First-principles data

Within DD-PBE0 on HSE06 geometries, the complex formed by Sn incorporated on the Hf sublattice and Si incorporated on the Hf sublattice in monoclinic hafnium oxide (charge +1, spin 1/2, about C1 symmetry, nucleus: Hf with 7 O at 2.02 to 2.28 Å, 2.15 Å from the atom with the most spin) (remark: the isotropic part lacks core polarization) is found to have an isotropic hyperfine coupling constant of ¹⁷⁷Hf of -11.8 MHz and an axial part (A∥ − A$_{iso}$)/2 of the ¹⁷⁷Hf hyperfine tensor of 1.09 MHz.